| Compound | Symmetry | Method | Electronic DOS in a window of about ±0.4 eV centered on the Fermi energy [states/eV per atom] |
|---|---|---|---|
| hexagonal N3 Ta1 W2 | P-6m2 | r²SCAN | 0.380 |